We ran PBE0-D3(BJ)/SMD//B3LYP-D4 on the aqueous Si(OH)3-OSiH3 + HF reaction (Si–O cleavage, SiO2 cluster model) (associative attack at 1 molar etchant, with 2 more water molecules included explicitly) (remark: this method missed its lab check) and found that its free energy of the pre-reaction complex with respect to the isolated reactants at 25 °C is 16.4 kJ/mol, its free energy of activation from the separated reactants to the first transition state at 25 °C (Si–F bond formation with 2 hydrogen transfers) is 63.3 kJ/mol, its ΔG(INT1, adduct) at 25 °C relative to separated reactants is 51.4 kJ/mol, its Gibbs energy ΔG of the 2nd intermediate (addition complex) relative to the infinitely separated reactants at 25 °C is 43.5 kJ/mol and its free energy of the product complex with respect to the isolated reactants at 25 °C is 11.5 kJ/mol. When the aqueous cleavage of the Si-C bond of Si(OH)3-CH2SiH3 (a cluster model of SiC or SiCO) by OH⁻ with N(CH3)4⁺ (3 further explicit waters, etchant at 1 mol/L, its parts already together, associative path) is calculated with LC-ωPBE-D3(BJ)/SMD//B3LYP-D4 (remark: this method missed its lab check), the free energy of the pre-reaction complex with respect to the isolated reactants at 25 °C is -10.7 kJ/mol, the Gibbs free energy of the first transition state (Si-O bond formation) relative to the separated reactants at 25 °C is 53.4 kJ/mol, the G_rel of the intermediate (adduct, 25 °C, separated reactants as reference) is 24.9 kJ/mol, the free energy of the second transition state (Si–C bond breaking and hydrogen transfer) relative to the isolated reactants at 25 °C is 105.8 kJ/mol and the free energy of the product complex with respect to the isolated reactants at 25 °C is -89.7 kJ/mol. We ran PBE0-D3(BJ)/SMD//B3LYP-D4 on the aqueous Si(OSiH3)F2-OSiH3 + HF reaction (Si–O cleavage, SiO2 cluster model) (associative attack at 1 molar etchant, with 6 more water molecules included explicitly) (remark: this method missed its lab check) and found that its free energy of the pre-reaction complex with respect to the isolated reactants at 25 °C is 39.7 kJ/mol, its Gibbs free energy of the first transition state (Si-F bond formation) relative to the separated reactants at 25 °C is 43.1 kJ/mol, its ΔG(INT1, adduct) at 25 °C relative to separated reactants is 13.9 kJ/mol, its Gibbs energy of the Si–O bond-forming transition state (TS2) at 25 °C measured from the reactants at infinite separation is 47.1 kJ/mol, its Gibbs energy ΔG of the 2nd intermediate (addition complex) relative to the infinitely separated reactants at 25 °C is 43.4 kJ/mol and its G(TS3, H transfer) − G(isolated reactants) at 25 °C is 53.0 kJ/mol. We ran LC-ωPBE-D3(BJ)/SMD//B3LYP-D4 on the aqueous cleavage of the Si-O bond of Si(CH3)3-OSi(OH)3 (a cluster model of a silylated oxide or low-k film) by water (helped by H3PO4) (1 M etchant, +3 explicit H2O, direct reaction, no adduct formed) (remark: this method missed its lab check) and found that its free energy of the pre-reaction complex with respect to the isolated reactants at 25 °C is 30.5 kJ/mol, its Gibbs energy at 25 °C of the activated complex (forming Si···O, breaking Si···O, transfer of 2 H) minus that of the isolated reactants is 97.5 kJ/mol and its free energy of the product complex with respect to the isolated reactants at 25 °C is 21.9 kJ/mol. We ran LC-ωPBE-D3(BJ)/SMD//B3LYP-D4 on the aqueous cleavage of the Si-N bond of Si(OSi(OH)3)(OH)2-NHSiH3 (a cluster model of nitride with silica on it) by acid hydrolysis with H3O⁺ (3 further explicit waters, etchant at 1 mol/L, associative path) (remark: this method missed its lab check) and found that its free energy of the pre-reaction complex with respect to the isolated reactants at 25 °C is 24.2 kJ/mol, its Gibbs free energy of the first transition state (Si-O bond formation) relative to the separated reactants at 25 °C is 39.7 kJ/mol, its ΔG(INT1, adduct) at 25 °C relative to separated reactants is 19.6 kJ/mol, its Gibbs energy ΔG of the 2nd intermediate (addition complex) relative to the infinitely separated reactants at 25 °C is 34.6 kJ/mol, its free energy of the third transition state (Si-N bond breaking) with respect to the isolated reactants at 25 °C is 45.9 kJ/mol and its free energy of the product complex with respect to the isolated reactants at 25 °C is -32.5 kJ/mol. We ran ωB97M-V/SMD//B3LYP-D4 on the reaction in which H2O2 oxidises the Ge–Ge bond of the germanium model fragment Ge(GeH3)2(OH)-GeH3 in an aqueous medium (3 extra explicit waters, c(etchant) = 1 mol/L, oxidation in one step) (remark: this method missed its lab check) and found that its free energy of the pre-reaction complex with respect to the isolated reactants at 25 °C is 22.5 kJ/mol and its free energy of the product complex with respect to the isolated reactants at 25 °C is -350.3 kJ/mol. We ran DLPNO-CCSD(T)/CBS//B3LYP-D4 plus ωB97M-V/SMD solvation on acid hydrolysis of the Si–O bond in the SiO2 cluster model Si(OH)3-OSiH3 by aqueous H3O⁺ (associative attack at 1 molar etchant, with 2 more water molecules included explicitly) (remark: this method missed its lab check; probably too high, as the hydronium must stay beside the bond) and found that its free energy of the pre-reaction complex with respect to the isolated reactants at 25 °C is 27.5 kJ/mol, its ΔG_TS1 referenced to the separate reactants (Si–O bond making and H transfer, T = 25 °C) is 82.2 kJ/mol, its G_rel of the intermediate (adduct, 25 °C, separated reactants as reference) is 74.9 kJ/mol, its ΔG‡ of the second TS (Si–O scission with H transfer, 25 °C) measured from the separated reactants is 85.8 kJ/mol and its free energy of the product complex with respect to the isolated reactants at 25 °C is 49.7 kJ/mol. When the aqueous cleavage of the Si-B bond of SiH2(OH)-BH3⁻ (a cluster model of boron-doped silicon) by water (in neat water with 3 additional explicit waters, direct route without adduct formation) is calculated with LC-ωPBE-D3(BJ)/SMD//B3LYP-D4 (remark: this method missed its lab check), the free energy of the pre-reaction complex with respect to the isolated reactants at 25 °C is 16.7 kJ/mol, the ΔG(TS1) vs. separated reactants (H transfer, 25 °C) is 140.1 kJ/mol, the G_rel (intermediate, scissile bond intact, 25 °C, zero at separated reactants) is 49.9 kJ/mol, the Gibbs energy of the second transition state relative to the separated reactants (Si-O forms and Si-B breaks, 25 °C) is 63.5 kJ/mol and the free energy of the product complex with respect to the isolated reactants at 25 °C is -72.0 kJ/mol. We ran PBE0-D3(BJ)/SMD//B3LYP-D4 on the aqueous cleavage of the Sc-O bond of Sc(OH)F(H2O)-OSc(OH)2(H2O) (a cluster model of Sc2O3) by HF (3 further explicit waters, etchant at 1 mol/L, a path on which the metal first binds the new group) (remark: this method missed its lab check; includes the metal's uptake of water; the metal may hold too few waters; forms with a further bridge, which can be much lower, were left out) and found that its free energy of the pre-reaction complex with respect to the isolated reactants at 25 °C is -65.1 kJ/mol, its Gibbs free energy of the first transition state (Sc-F bond formation) relative to the separated reactants at 25 °C is -25.4 kJ/mol, its Gibbs energy with respect to the infinitely separated reactants of the intermediate with the bond intact and a new group other than water coordinated to the metal at 25 °C is -90.2 kJ/mol, its ΔG(isolated reactants → transition state 2) for cleavage of the Sc–O bond at 25 °C is -44.6 kJ/mol and its free energy of the product complex with respect to the isolated reactants at 25 °C is -79.3 kJ/mol. We ran LC-ωPBE-D3(BJ)/SMD//B3LYP-D4 on the aqueous cleavage of the B-O bond of B(OH)2-OSi(OH)3 (a cluster model of borosilicate glass) by F⁻ (3 further explicit waters, etchant at 1 mol/L, associative path) (remark: this method missed its lab check) and found that its free energy of the pre-reaction complex with respect to the isolated reactants at 25 °C is 13.5 kJ/mol, its Gibbs free energy of the first transition state (B-F bond formation) relative to the separated reactants at 25 °C is 37.4 kJ/mol, its G_rel of the intermediate (adduct, 25 °C, separated reactants as reference) is 5.3 kJ/mol, its ΔG(isolated reactants → transition state 2) for cleavage of the B–O bond at 25 °C is 74.7 kJ/mol and its free energy of the product complex with respect to the isolated reactants at 25 °C is 13.8 kJ/mol. When the H3PO4-assisted SiH(OH)2-NHSiH3 + H2O reaction (aqueous Si–N cleavage, silicon nitride cluster model) (associative attack at 1 molar etchant, with 3 more water molecules included explicitly) is calculated with ωB97M-V/C-PCM//B3LYP-D4 (remark: this method missed its lab check), the free energy of the pre-reaction complex with respect to the isolated reactants at 25 °C is 16.8 kJ/mol, the Gibbs free energy of the first transition state (Si-O bond formation) relative to the separated reactants at 25 °C is 46.1 kJ/mol, the ΔG(INT1, adduct) at 25 °C relative to separated reactants is 27.7 kJ/mol, the Gibbs energy ΔG of the 2nd intermediate (addition complex) relative to the infinitely separated reactants at 25 °C is 11.5 kJ/mol, the free energy of the third transition state (Si-N bond breaking) with respect to the isolated reactants at 25 °C is 14.1 kJ/mol and the free energy of the product complex with respect to the isolated reactants at 25 °C is -24.3 kJ/mol. We ran ωB97M-V/C-PCM//B3LYP-D4 on the aqueous cleavage of the Si-O bond of SiF3-OSO2OH (a cluster model of SiO2 in sulfuric acid) by acid hydrolysis with H3O⁺ (associative attack at 1 molar etchant, with 3 more water molecules included explicitly) (remark: this method missed its lab check; probably too high, as the hydronium must stay beside the bond) and found that its free energy of the pre-reaction complex with respect to the isolated reactants at 25 °C is 17.2 kJ/mol, its Gibbs free energy of the first transition state (Si-O bond formation) relative to the separated reactants at 25 °C is 46.4 kJ/mol, its ΔG(INT1, adduct) at 25 °C relative to separated reactants is 48.4 kJ/mol, its Gibbs energy ΔG of the 2nd intermediate (addition complex) relative to the infinitely separated reactants at 25 °C is 15.3 kJ/mol, its Gibbs energy ΔG at 25 °C of the third TS referenced to the separated reactants (Si–O bond rupture accompanied by 2 hydrogen transfers) is 37.4 kJ/mol and its free energy of adduct intermediate IM3 with respect to the isolated reactants at 25 °C is 44.1 kJ/mol. We ran ωB97M-V/SMD//B3LYP-D4 on aqueous Si-N acid hydrolysis of Si(NH2)3-NHSi(OH)3 (SiN cluster model) with H3O⁺ (associative attack at 1 molar etchant, with 3 more water molecules included explicitly) (remark: this method missed its lab check) and found that its free energy of the pre-reaction complex with respect to the isolated reactants at 25 °C is -23.6 kJ/mol, its Gibbs free energy of the first transition state (Si-O bond formation) relative to the separated reactants at 25 °C is -5.8 kJ/mol, its ΔG(INT1, adduct) at 25 °C relative to separated reactants is -17.7 kJ/mol, its Gibbs energy ΔG of the 2nd intermediate (addition complex) relative to the infinitely separated reactants at 25 °C is -4.0 kJ/mol, its G(TS3, 2 H transfers) − ΣG(isolated reactants) at 25 °C is 2.2 kJ/mol and its free energy of adduct intermediate IM3 with respect to the isolated reactants at 25 °C is -80.9 kJ/mol. When aqueous Sn–N bond cleavage by H2O2 (O–O bond intact) in the Sn(OH)3-NHSn(OH)3 cluster model of an oxidized tin nitride surface (3 additional explicit waters, etchant concentration 1 mol/L, via initial coordination of the entering group to the metal) is calculated with r2SCAN-D4/SMD//B3LYP-D4 (remark: this method missed its lab check; includes the metal's uptake of water; the metal may hold too few waters; forms with a further bridge, which can be much lower, were left out), the free energy of the pre-reaction complex with respect to the isolated reactants at 25 °C is -116.5 kJ/mol, the Gibbs energy of the first transition state relative to the separated reactants (Sn-O forms, Sn-O breaks and H transfer, 25 °C) is -18.8 kJ/mol, the Gibbs energy with respect to the infinitely separated reactants of the intermediate with the bond intact and a new group other than water coordinated to the metal at 25 °C is -106.7 kJ/mol, the ΔG(isolated reactants → transition state 2) for cleavage of the Sn–N bond at 25 °C is -50.0 kJ/mol and the free energy of the product complex with respect to the isolated reactants at 25 °C is -109.4 kJ/mol. When the Si–C bond-breaking reaction of Si(OH)3-CH(SiH3)2 (a cluster modeling SiC or SiCO) with OH⁻ in water (associative attack at 1 molar etchant, with 3 more water molecules included explicitly) is calculated with PBE0-D3(BJ)/SMD//B3LYP-D4 (remark: this method missed its lab check), the free energy of the pre-reaction complex with respect to the isolated reactants at 25 °C is -14.6 kJ/mol, the Gibbs free energy of the first transition state (Si-O bond formation) relative to the separated reactants at 25 °C is 50.8 kJ/mol, the G_rel of the intermediate (adduct, 25 °C, separated reactants as reference) is 27.9 kJ/mol, the free energy of the second transition state (Si–C bond breaking and hydrogen transfer) relative to the isolated reactants at 25 °C is 66.2 kJ/mol and the free energy of the product complex with respect to the isolated reactants at 25 °C is -81.9 kJ/mol. We ran ωB97M-V/SMD//B3LYP-D4 on the aqueous cleavage of the Zn-O bond of Zn(OH)(H2O)2-OZn(OH)(H2O)2 (a cluster model of an oxide of In, Ga, Zn or Sn, such as IGZO or ITO) by OH⁻ (3 further explicit waters, etchant at 1 mol/L, hydrolysis) (remark: this method missed its lab check; includes the metal's uptake of water; the metal may hold too few waters; forms with a further bridge, which can be much lower, were left out) and found that its free energy of the pre-reaction complex with respect to the isolated reactants at 25 °C is -33.7 kJ/mol, its Gibbs energy of the transition state relative to the separated reactants (Zn-O forms and Zn-O breaks, 25 °C) is 8.3 kJ/mol and its free energy of the product complex with respect to the isolated reactants at 25 °C is -20.7 kJ/mol. When the breaking of the Si-O bond in a cluster model of SiO2, Si(OSiH3)2(OH)-OSiH3, by HF with H3O⁺ participation in the aqueous phase (associative mechanism, 3 additional explicit waters, preformed etchant complex at 1 mol/L) is calculated with ωB97M-V/C-PCM//B3LYP-D4 (remark: this method missed its lab check), the free energy of the pre-reaction complex with respect to the isolated reactants at 25 °C is 31.1 kJ/mol, the ΔG_TS1 referenced to the separate reactants (Si–F bond making and H transfer, T = 25 °C) is 80.4 kJ/mol, the ΔG(INT1, adduct) at 25 °C relative to separated reactants is 58.7 kJ/mol, the Gibbs free energy change from the isolated reactants to the second transition state (hydrogen transfer) at 25 °C is 61.9 kJ/mol, the Gibbs energy ΔG of the 2nd intermediate (addition complex) relative to the infinitely separated reactants at 25 °C is 41.6 kJ/mol and the free energy of the product complex with respect to the isolated reactants at 25 °C is 24.8 kJ/mol. We ran r2SCAN-D4/SMD//B3LYP-D4 on the aqueous cleavage of the Si-O bond of Si(OH)-O at a corner of the cage Si4O6, whose other corners bear H (a cluster model of SiO2) by HF with H3O⁺ (associative mechanism, 3 additional explicit waters, preformed etchant complex at 1 mol/L) (remark: this method missed its lab check) and found that its free energy of the pre-reaction complex with respect to the isolated reactants at 25 °C is 30.8 kJ/mol, its ΔG_TS1 referenced to the separate reactants (Si–F bond making and H transfer, T = 25 °C) is 44.4 kJ/mol, its G_rel of the intermediate (adduct, 25 °C, separated reactants as reference) is 38.1 kJ/mol, its ΔG‡ of the second TS (Si–O scission with H transfer, 25 °C) measured from the separated reactants is 36.3 kJ/mol and its free energy of the product complex with respect to the isolated reactants at 25 °C is -62.1 kJ/mol. When the aqueous Si(OSiH3)2F-OSiH3 + H3PO4 reaction (Si–O cleavage, SiO2 cluster model) (associative attack at 1 molar etchant, with 3 more water molecules included explicitly) is calculated with ωB97M-V/C-PCM//B3LYP-D4 (remark: this method missed its lab check), the free energy of the pre-reaction complex with respect to the isolated reactants at 25 °C is 32.0 kJ/mol, the Gibbs free energy of the first transition state (Si-O bond formation) relative to the separated reactants at 25 °C is 52.6 kJ/mol, the ΔG(INT1, adduct) at 25 °C relative to separated reactants is 45.5 kJ/mol, the Gibbs energy ΔG of the 2nd intermediate (addition complex) relative to the infinitely separated reactants at 25 °C is 62.6 kJ/mol and the free energy of the product complex with respect to the isolated reactants at 25 °C is 36.7 kJ/mol. We ran r2SCAN-D4/SMD//B3LYP-D4 on the aqueous Si(OH)3-OGe(OH)3 + HF reaction (Si–O cleavage, SiGe oxide cluster model) (associative attack at 1 molar etchant, with 3 more water molecules included explicitly) (remark: this method missed its lab check) and found that its free energy of the pre-reaction complex with respect to the isolated reactants at 25 °C is 3.5 kJ/mol, its ΔG_TS1 referenced to the separate reactants (Si–F bond making and H transfer, T = 25 °C) is 41.4 kJ/mol, its ΔG(INT1, adduct) at 25 °C relative to separated reactants is 21.1 kJ/mol, its Gibbs free energy change from the isolated reactants to the second transition state (hydrogen transfer) at 25 °C is 20.4 kJ/mol, its Gibbs energy ΔG of the 2nd intermediate (addition complex) relative to the infinitely separated reactants at 25 °C is 18.7 kJ/mol and its free energy of the third transition state (Si-O bond breaking) with respect to the isolated reactants at 25 °C is 23.0 kJ/mol. We ran PBE0-D3(BJ)/SMD//B3LYP-D4 on the Si-O bond-breaking step in wet etching of low-k SiCOH (modeled by the Si(CH3)3-OSiH3 cluster) by HF in water (associative attack at 1 molar etchant, with 3 more water molecules included explicitly) (remark: this method missed its lab check) and found that its free energy of the pre-reaction complex with respect to the isolated reactants at 25 °C is 27.0 kJ/mol, its G_rel of the intermediate (adduct, 25 °C, separated reactants as reference) is 111.9 kJ/mol and its free energy of the product complex with respect to the isolated reactants at 25 °C is 19.0 kJ/mol. We ran r2SCAN-D4/SMD//B3LYP-D4 on attack by HF2⁻(aq) on the SiON model cluster SiF3-OSi(NH2)3 with rupture of the Si–O bond (associative attack at 1 molar etchant, with 3 more water molecules included explicitly) (remark: this method missed its lab check) and found that its free energy of the pre-reaction complex with respect to the isolated reactants at 25 °C is 13.0 kJ/mol, its ΔG(INT1, adduct) at 25 °C relative to separated reactants is -34.7 kJ/mol, its Gibbs energy of the Si–F bond-forming transition state (TS2) at 25 °C measured from the reactants at infinite separation is -6.5 kJ/mol, its Gibbs energy ΔG of the 2nd intermediate (addition complex) relative to the infinitely separated reactants at 25 °C is -43.9 kJ/mol, its G(TS3, 3 H transfers) − ΣG(isolated reactants) at 25 °C is -27.7 kJ/mol and its free energy of adduct intermediate IM3 with respect to the isolated reactants at 25 °C is -48.3 kJ/mol. When aq. H2O2 oxidation of GeH2(OH)-TeGeH3 (Ge-Te bond, GeTe cluster model) (stepwise oxidation mechanism, 3 additional explicit waters, etchant concentration 1 mol/L) is calculated with LC-ωPBE-D3(BJ)/SMD//B3LYP-D4 (remark: this method missed its lab check), the free energy of the pre-reaction complex with respect to the isolated reactants at 25 °C is 20.6 kJ/mol, the Gibbs energy of the first transition state relative to the separated reactants (Te-O forms, O-O breaks and H transfer, 25 °C) is 142.5 kJ/mol, the Gibbs energy of the first intermediate relative to the separated reactants (with the bond whole after the oxidant has split, 25 °C) is -109.0 kJ/mol, the Gibbs energy of the second intermediate relative to the separated reactants (with the bond whole after the oxidant has split, 25 °C) is -141.9 kJ/mol, the free-energy change from the separated reactants to the third transition state at 25 °C (formation of the Te-O bond and transfer of 2 H) is -124.9 kJ/mol and the Gibbs energy of the third intermediate relative to the separated reactants (with the bond whole after the oxidant has split, 25 °C) is -133.8 kJ/mol. When the aqueous cleavage of the Ge-Si bond of Ge(GeH3)(SiH3)(OH)-SiH3 (a cluster model of SiGe) by HF (3 further explicit waters, etchant at 1 mol/L, direct path with no adduct) is calculated with ωB97M-V/C-PCM//B3LYP-D4 (remark: this method missed its lab check), the free energy of the pre-reaction complex with respect to the isolated reactants at 25 °C is 21.4 kJ/mol, the Gibbs energy of activation Δ‡G with respect to the separate reactants (Ge-F forms as Ge-Si breaks, transfer of 2 H, T = 25 °C) is 166.2 kJ/mol and the free energy of the product complex with respect to the isolated reactants at 25 °C is -1.6 kJ/mol.